Calculated properties

Q: What does DFT-PBEsol give for the band of the antisymmetric C-H stretch of CH3 bonded to O (6 modes per cell) at the reacting site before the step O-H* + O-Hf(OMe)3* → (O)2Hf(OMe)2* + MeOH (earlier: Hf(OMe)4 monomer binds at O-H and loses OMe as MeOH) on a-SiO2 (4.1 OH/nm²) (1.5 nm² cell) (remark: not checked against measurements; one small patch, and a learned potential made the glass)?
A: The infrared intensity (per cell, field normal to the surface) is 22 km/mol.

Task: estimate the rev-vdW-DF2 result for the band of the antisymmetric N-H stretch of weakly hydrogen-bonded NH2 bonded to Si (2 modes per cell) at the reacting site after the step N-H* + HfBr4 → N-HfBr3* + HBr on β-Si3N4(0001) surface terminated with 6.0 NH2 and 6.0 NH per nm² (1.5 nm² cell) (remark: not checked against measurements; the product may have lower forms).
Answer: infrared intensity (per cell, field normal to the surface) 0.2 km/mol

Task: estimate the DFT-PBEsol result for the band of the Si-Sn stretch of SnH3 bonded to Si (mixed with the motion of the slab's own bonds; one mode per cell) at the reacting site after the step SnH4(g) → SnH3* + H* (at the two atoms of one dimer (bare Si and bare Si)) on adsorbate-free Si(001)-(2x1) (2.4 nm² cell) (remark: not checked against measurements; the product may have lower forms; less sure, as it couples to atoms that were held).
Answer: infrared intensity (per cell, field normal to the surface) 0.4 km/mol

Task: estimate the DFT-PBEsol result for the band of the O-H stretch of hydrogen-bonded OH bonded to three Al (4 modes per cell) at the reacting site before the step O-H* + HfCl4 → O-HfCl3* + HCl on hydroxylated α-Al2O3(1-102) surface with 4.1 terminal and 4.1 bridging OH groups per nm² (1.2 nm² cell) (remark: not checked against measurements).
Answer: infrared intensity (per cell, field normal to the surface) 720 km/mol

Q: What does r²SCAN+rVV10 give for the band of the antisymmetric Hf-O stretch of OH bonded to two Hf (one mode per cell) at the reacting site after the step O-H* + O-MoO2Cl* → (O)2MoO2* + HCl (earlier: MoO2Cl2 binds at O-H and loses Cl as HCl) on hydroxylated monoclinic HfO2(001), with 7.6 bridging OH per nm² (1.1 nm² cell) (remark: not checked against measurements; the product may have lower forms; less sure, as it couples to atoms that were held)?
A: The infrared intensity (per cell, field normal to the surface) is 0.7 km/mol.

Task: estimate the r²SCAN+rVV10 result for the band of the C-H stretch of CH bonded to two C and Ru (the higher in wavenumber of 2 such; one mode per cell) at the reacting site after the step Cu(acac)2 → Cu(acac)* + acac* on clean Ru(0001) surface (1.0 nm² cell) (remark: not checked against measurements; the product may have lower forms).
Answer: infrared intensity (per cell, field normal to the surface) 2.2 km/mol

Q: What does r²SCAN+rVV10 give for the band of the C-C stretch of CH3 bonded to C (mixed with the C-C stretch of C bonded to three C and Ru; the lower in wavenumber of 2 such; one mode per cell) at the reacting site after the step Ru(dmbd)(CO)3 → Ru(dmbd)(CO)2* + CO* (dmbd = 2,3-dimethylbutadiene) on clean Mo(110) surface (1.1 nm² cell) (remark: not checked against measurements; the product may have lower forms)?
A: The infrared intensity (per cell, field normal to the surface) is 2.0 km/mol.

Task: estimate the DFT-PBEsol result for the band of the antisymmetric deformation of CH3 bonded to N (the lower in wavenumber of 2 such; 2 modes per cell) at the reacting site after the step Si-H* + Hf(NEtMe)4 → Si-Hf(NEtMe)3* + HNEtMe on hydrogen-terminated Si0.5Ge0.5(100) (2×1 reconstruction, one hydrogen atom at each end of every dimer) (1.2 nm² cell) (remark: not checked against measurements; one random arrangement of the alloy; the product may have lower forms; rough, from few k-points).
Answer: infrared intensity (per cell, summed over both in-plane directions) 28 km/mol

Task: estimate the DFT-PBEsol result for the band of the Si-O stretch of O bonded to three La and Si (mixed with the rock of CH3 bonded to Si; skeletal bend at La bonded to six O; the lower in wavenumber of 2 such; one mode per cell) at the reacting site after the step SiMe3(NMe2) → SiMe3* + NMe2* on uncovered hexagonal La2O3(0001) (1.2 nm² cell) (remark: not checked against measurements; the product may have lower forms; rough, from few k-points).
Answer: infrared intensity (per cell, summed over both in-plane directions) 3.6 km/mol

Q: What does rev-vdW-DF2 give for the band of the Si-Cl stretch of Cl bonded to Si (mixed with the Si-Si stretch of Si bonded to three Cl and Si; the higher in wavenumber of 2 such; one mode per cell) at the reacting site after the step O-Si(SiCl3)Cl2* + H2O → O-Si(SiCl3)Cl(OH)* + HCl (earlier: Si2Cl6 binds at O-H and loses Cl as HCl; SiCl3 = trichlorosilyl) on amorphous InGaZnO4 with 6.9 OH per nm² (1.2 nm² cell) (remark: not checked against measurements; one small patch, and a learned potential made the glass; the product may have lower forms)?
A: The infrared intensity (per cell, field normal to the surface) is 5.6 km/mol.

Q: What does r²SCAN+rVV10 give for the band of the wag of NH2 bonded to Ga (4 modes per cell) at the reacting site before the step N-H* + HfCl4 → N-HfCl3* + HCl on saturated GaN(10-10) with one Ga–NH2 bond per topmost Ga and one N–H bond per topmost N (1.0 nm² cell) (remark: not checked against measurements)?
A: The infrared intensity (per cell, field normal to the surface) is 18 km/mol.

Task: estimate the rev-vdW-DF2 result for the band of the torsion of OH bonded to Ga (mixed with the Ga-O stretch of OH bonded to two Ga; the lower in wavenumber of 2 such; 2 modes per cell) on hydroxylated β-Ga2O3(010), with 5.8 terminal OH and 5.8 bridging OH per nm² (1.4 nm² cell) (remark: not checked against measurements; less sure, as it couples to atoms that were held).
Answer: infrared intensity (per cell, field normal to the surface) 1.7 km/mol